Cu4Cd2SiGeS8 (Pm) by DFT-HSE06 -> V/N 19.8 Å3/atom
B8 BeS by MACE-MPA-0+D3(BJ) (machine-learned potential) -> ΔE_f -0.65 eV per atom [experiment: BeS (zincblende, F-43m): formation enthalpy -56 kcal/mol, or -1.21 eV/atom (298.15 K, solution calorimetry)]
Li2LaInTe4 (P2/m) by DFT-r2SCAN -> V/N 29.8 Å3/atom
In4HgSeTe2 (P2/m), at a pressure of 2 GPa by optPBE-vdW -> electronic DOS in a window of about ±0.2 eV centered on the Fermi energy 0.395 states/eV per atom
Cd2PbHgSTe3 (Pm) by DFT (LDA) (remark: doubtful: it includes the strain energy of another functional's geometry) -> ΔE_f -0.26 eV per atom
KNaLiVSe4 (I-4) by DFT-PBEsol (remark: doubtful) -> ε(0) 12.1
RuSe2 (C2/m), sheared by +1.2% between the [001] and [010] axes by r2SCAN+D3(BJ) (remark: without LO-TO splitting) -> highest Γ-point phonon frequency 326 cm⁻¹
Li6SbAs (P-6m2), superlattice, 1/1 stacking by DFT (LDA) -> calculated band gap E_g 0.39 eV